double perovskite IrCuSr$_{2}$O$_{6}$ | PBEsol | formation energy -1.67 eV per atom
K2Ag(CN)2 [I4/mmm] | r2SCAN | formation energy -0.10 eV per atom
CuSr$_{2}$O$_{2}$I [R$\bar{3}$m, #166] | r2SCAN | formation energy -2.15 eV per atom
MnSmCsSe$_{3}$ [Cmcm, #63] | r²SCAN+rVV10 | formation energy -1.69 eV per atom
NbLi$_{7}$N$_{4}$ [I$\bar{4}$2m, #121] | r2SCAN | formation energy -0.85 eV per atom
AlSbO4 [Pnc2] | PBE | formation energy -2.00 eV per atom
TaMnO$_{4}$ [P2$_{1}$/c, #14] | r²SCAN+U | formation energy -2.70 eV per atom
cesium tetraiodoaluminate [P2$_{1}$/c, #14] | HSEsol | formation energy -1.16 eV per atom